Pd(111) with adsorbed Mo(CO)6 and no other surface species or termination layer, molecular adsorption, coverage 0.95 nm⁻²; r2SCAN+rVV10 (remark: at best metastable, as a reacted form is lower in r2SCAN+rVV10); deformation energy of the substrate: 0.23 eV; adsorbate distortion energy: 2.41 eV; adsorbate-surface interaction energy E_int at the adsorbed geometry: -5.51 eV; nonlocal correlation contribution to the adsorption energy (dispersion): -0.96 eV